Computed values

[r²SCAN] CuGaTeSe [Pmm2]: elastic shear modulus = 29 GPa, E = 75 GPa
[r²SCAN] Sc3Te4 [I-43d]: crystallographic density Dx = 5.75 g cm⁻³, E_hull (compound itself excluded from the hull) = 256 meV atom⁻¹, cohesive energy = 4.21 eV/atom, D(EF) = 0.74 per eV per atom
[strained cells' stresses (r2SCAN+rVV10)] LiCuIn2Te4 [I-4]: longitudinal elastic modulus (AMSET input) = 60 GPa
[Boltzmann equation in the hybrid HSE06] Li3AsO4 [Pmn21], temperature: 300: direction-averaged lattice thermal conductivity κ_lat at room temperature from the HSE06 phonon BTE = 13.81 W/(m K), lowest directional lattice thermal conductivity at room temperature from the Boltzmann transport equation with HSE06 = 10.90 W/(m K), lattice thermal conductivity anisotropy ratio κ_max/κ_min at room temperature (BTE, HSE06) = 1.55, HSE06-BTE average phonon linewidth normalized by frequency at room temperature = 1.31 %, proportion of lattice thermal conductivity due to interband phonon tunnelling at room temperature (Boltzmann transport, HSE06) = 3.06 %
[r²SCAN] Ni2ZrGe [P6_3/mmc]: crystallographic density Dx = 8.20 g cm⁻³, E_hull (compound itself excluded from the hull) = 32 meV atom⁻¹, cohesive energy = 5.36 eV/atom, D(EF) = 0.64 per eV per atom
[r²SCAN] IrHgIn3 [Pm-3m]: crystallographic density Dx = 8.87 g cm⁻³, E_hull (compound itself excluded from the hull) = -1 meV atom⁻¹, cohesive energy = 3.17 eV/atom, D(EF) = 0.24 per eV per atom
[r2SCAN+rVV10 with the gap of HSE06, with independent particles] half-Heusler ScPtSb [F-43m]: imaginary part of the film's refractive index at 193 nm = 2.43, film RI at 193 nm = 2.18
[r²SCAN] HfZr3O [C2/m]: E_f = -1.20 eV/atom